First-principles data

[HSE06] Ca3MgSe4 (P4/mmm, no. 123): calculated band gap = 2.95 eV
[r2SCAN+rVV10] Ca2HgSe3 (C2/c): calculated band gap = 0.73 eV